Computed values

According to MS-PBEl, CrPd2Cu6 (space group C2/m) has a density of states within about 0.2 eV of the Fermi level of 0.400 states/eV per atom, a spin polarisation near the Fermi level of 15.57 % and a largest spin moment on one atom of 3.244 μB.

At the DFT (LDA) level, MnGe4Te5 (space group I4) (remark: not the ground state) shows a largest spin moment on one atom of 3.958 μB.

According to EAM (force field), PtNi7 (space group P-6m2) has a bulk modulus of 186 GPa.

According to DFT-r2SCAN, Co3Al2 (space group R-3m) (+0.8% uniaxial strain along [0001]) has a volume of 12.9 Å³ per atom.